{"formula": "MgZr2In", "sg": "I4/mmm", "case": "(100) surface, 8.7 Å film", "xc": "HSE06", "work function [eV]": 3.8}
{"formula": "orthorhombic Al3Cu2CoZrSc2", "sg": "Amm2, orthorhombic", "case": "(010) surface plane, 11.3 Å thick film", "xc": "r2SCAN", "work function [eV]": 3.3}
{"formula": "tetragonal BiTaTi2", "sg": "P4/mmm, tetragonal", "case": "(110) surface plane, 12.3 Å thick film", "xc": "HISS", "work function [eV]": 4.3}
{"formula": "Ta4Ru", "sg": "I4/m", "case": "(110) surface, 5.1 Å film", "xc": "rev-vdW-DF2", "work function [eV]": 4.4}
{"formula": "Al4Cr", "case": "(101) thin film, approximately 12 Å in thickness, {215}-oriented in the parent tetragonal frame, indium in place of the outermost aluminum", "xc": "HSEsol", "remark": "doubtful", "work function [eV]": 4.3}
{"formula": "Al2Ni", "case": "(100) thin film, approximately 8 Å in thickness, {100}-oriented in the parent tetragonal frame, indium in place of the outermost aluminum", "xc": "PBEsol", "work function [eV]": 4.4}
{"formula": "rhombohedral Pd3IrAs8", "sg": "R-3, rhombohedral", "case": "(0001) surface plane, 10.4 Å thick film", "xc": "MGGAC", "work function [eV]": 5.1}
{"formula": "NiSi", "case": "(001) thin film, roughly 11 Å in thickness, outermost Ni sites occupied by Hf", "xc": "r2SCAN", "work function [eV]": 4.3}
{"formula": "cubic InNiPdY", "sg": "F-43m, cubic", "case": "(110) surface plane, 4.6 Å thick film", "xc": "N12", "work function [eV]": 2.8}
{"formula": "tetragonal AlMn2Si", "sg": "P4/mmm, tetragonal", "case": "(110) surface plane, 6.1 Å thick film", "xc": "HSE06", "work function [eV]": 4.4}
{"formula": "MnAu2Zn", "sg": "Fm-3m", "case": "(110) surface, 4.4 Å film", "xc": "HSE06", "work function [eV]": 4.3}
{"formula": "tetragonal Al4NiIr2Ru", "sg": "P4mm, tetragonal", "case": "(110) surface plane, 8.4 Å thick film", "xc": "r2SCAN+rVV10", "work function [eV]": 5.0}
{"formula": "Ti2Si", "sg": "I4/mcm", "case": "(100) surface, 9.1 Å film", "xc": "HSE06", "work function [eV]": 2.8}
{"formula": "NiYb", "case": "(010) film, about 10 Å thick", "xc": "HISS", "work function [eV]": 3.2}
{"formula": "tetragonal Sc4SiPS2", "sg": "I-4m2, tetragonal", "case": "(100) surface plane, 13.1 Å thick film", "xc": "r2SCAN", "work function [eV]": 3.6}
{"formula": "monoclinic MnV10", "sg": "C2/m, monoclinic", "case": "(100) surface plane, 6.9 Å thick film", "xc": "r2SCAN", "work function [eV]": 3.9}
{"formula": "rhombohedral GaCuNiLa", "sg": "R3m, rhombohedral", "case": "(11-20) surface plane, 8.4 Å thick film", "xc": "r2SCAN", "work function [eV]": 3.6}
{"formula": "tetragonal Ga3V", "sg": "I4/mmm, tetragonal", "case": "(100) surface plane, 5.5 Å thick film", "xc": "r2SCAN", "remark": "doubtful: the cell may not be fully relaxed", "work function [eV]": 4.6}
{"formula": "tetragonal SnPdRh2", "sg": "I4/mmm, tetragonal", "case": "(100) surface plane, 8.1 Å thick film", "xc": "mBEEF", "work function [eV]": 4.8}
{"formula": "tetragonal GaRhLa", "sg": "P4/nmm, tetragonal", "case": "(100) surface plane, 8.6 Å thick film", "xc": "HSE12s", "work function [eV]": 3.2}
{"formula": "Cr3Co", "case": "(001) film, about 8 Å thick ({110} on the underlying cubic axes), with Ni for the outermost Co", "xc": "PBEsol", "remark": "doubtful", "work function [eV]": 4.9}
{"formula": "orthorhombic Sn2AuNi", "sg": "Pmmn, orthorhombic", "case": "(100) surface plane, 3.8 Å thick film", "xc": "PBEsol", "work function [eV]": 4.5}
{"formula": "monoclinic Zn2Zr4S", "sg": "C2/m, monoclinic", "case": "(010) surface plane, 9.4 Å thick film", "xc": "PBEsol", "work function [eV]": 3.5}
{"formula": "hexagonal Ni5Pd", "sg": "P-6m2, hexagonal", "case": "(11-20) surface plane, 3.8 Å thick film", "xc": "PBEsol", "work function [eV]": 4.7}